Computed values

When a random zinc-blende Ga0.5Al0.5As alloy is calculated with DFT-r2SCAN, the mean Bader charge of Al is 2.10 e, the mean Bader charge of Ga is 0.78 e and the mean Bader charge of As is -1.44 e.

We ran r²SCAN+rVV10 on zinc blende Al0.75Sc0.25N with Hf on 8.33% of the cation sites and C on 8.33% of the anion sites (stress-free, one quasi-random Al32Sc12Hf4C4N44 cell) and found that its mean Bader charge of Al is 2.47 e, its mean Bader charge of Sc is 1.86 e, its mean Bader charge of Hf is 2.15 e, its mean Bader charge of N is -2.27 e and its mean Bader charge of C is -2.55 e.

We ran r²SCAN+rVV10 on zincblende Al₀.₇₅Sc₀.₂₅N with 12.5% In cation substitution (zero pressure, one Al₃₀Sc₁₂In₆N₄₈ SQS) and found that its mean Bader charge of Al is 2.48 e, its mean Bader charge of Sc is 1.87 e, its mean Bader charge of In is 1.49 e and its mean Bader charge of N is -2.21 e.

When Dy-substituted AlN in the rocksalt structure (Dy cation-site fraction 4.17%) (zero pressure, one Al₄₆Dy₂N₄₈ SQS) is calculated with r²SCAN+rVV10, the mean Bader charge of Al is 2.54 e, the mean Bader charge of Dy is 1.88 e and the mean Bader charge of N is -2.51 e.

When wurtzite AlN with 16.7% Mg and 16.7% Zr on the cation sublattice (film orientation (0001), +2% biaxial strain, Al₃₂Mg₈Zr₈N₄₈ simulation cell, one quasi-random structure) is calculated with r²SCAN+rVV10, the mean Bader charge of Al is 2.49 e, the mean Bader charge of Mg is 1.70 e, the mean Bader charge of Zr is 2.30 e and the mean Bader charge of N is -2.33 e.

We ran r²SCAN+rVV10 on wurtzite AlN with Ga on 16.7% of the cation sites and Gd on 16.7% of the cation sites (stress-free, one quasi-random Al32Ga8Gd8N48 cell) and found that its mean Bader charge of Al is 2.49 e, its mean Bader charge of Ga is 1.62 e, its mean Bader charge of Gd is 1.87 e and its mean Bader charge of N is -2.24 e.

We ran DFT-r2SCAN on a random wurtzite Al0.667Sc0.333N alloy and found that its mean Bader charge of Al is 2.49 e, its mean Bader charge of Sc is 1.89 e and its mean Bader charge of N is -2.29 e.

When tetragonal (P42/nmc) ZrO2 with Al on 6.25% of the cation sites and compensating vacancies on 1.56% of the O sites (clamped to the polar phase's (111) plane at +3% biaxial strain, in its own lowest orientation, one quasi-random Zr30Al2O63 cell) is calculated with r²SCAN+rVV10 (remark: the tetragonal cell is distorted, and is tetragonal only on average), the mean Bader charge of Al is 2.58 e, the mean Bader charge of Zr is 2.69 e and the mean Bader charge of O is -1.36 e.